First-principles data

When H interstitial defect in a-In-Ga-Sn-Zn-O (In:Ga:Sn:Zn = 2:1:1:2 at.) (N = 145 atoms, sample 2) is calculated with HISS (remark: a learned potential made the glass; the activation energy is too high, to judge by measurements on In-Ga-Zn oxides), the migration energy for long-range transport measured from the global-minimum site, charge state +1 is 1.33 eV.
We ran DFT-HSE06 on interstitial H in non-crystalline In-Mg oxide of metal ratio In:Mg = 5:1 (N = 145 atoms, sample 2) (remark: a learned potential made the glass; the activation energy is too high, to judge by measurements on In-Ga-Zn oxides) and found that its migration energy for long-range transport measured from the global-minimum site, charge state +1 is 1.50 eV.
We ran HSE06 (relaxed in HSE06) on interstitial H in non-crystalline Sn-Zn oxide of metal ratio Sn:Zn = 1:2 (N = 154 atoms, sample 1) (remark: a learned potential made the glass; the activation energy is too high, to judge by measurements on In-Ga-Zn oxides) and found that its migration energy for long-range transport measured from the global-minimum site, charge state +1 is 1.29 eV.
When interstitial H in amorphous In-Ga-Zn-O with an In:Ga:Zn atomic ratio of 2:2:1 (N = 168 atoms, sample 7) is calculated with DFT-r2SCAN (remark: a learned potential made the glass; the activation energy is too high, to judge by measurements), the migration energy for long-range transport measured from the global-minimum site, charge state +1 is 1.11 eV.
When interstitial H in amorphous In-Ga-Zn-O with an In:Ga:Zn atomic ratio of 1:1:2 (N = 162 atoms, sample 3) is calculated with DFT-r2SCAN (remark: a learned potential made the glass; the activation energy is too high, to judge by measurements), the migration energy for long-range transport measured from the global-minimum site, charge state +1 is 0.98 eV.
We ran HSE06 (relaxed in HSE06) on interstitial H in amorphous In-Sn-Zn oxide (In:Sn:Zn = 3:1:2) (145-atom sample no. 3) (remark: a learned potential made the glass; the activation energy is too high, to judge by measurements on In-Ga-Zn oxides) and found that its migration energy for long-range transport measured from the global-minimum site, charge state +1 is 1.16 eV.
We ran HSE06 (relaxed in HSE06) on interstitial H in non-crystalline In-Si oxide of metal ratio In:Si = 5:1 (N = 155 atoms, sample 3) (remark: a learned potential made the glass; the activation energy is too high, to judge by measurements on In-Ga-Zn oxides) and found that its migration energy for long-range transport measured from the global-minimum site, charge state +1 is 1.48 eV.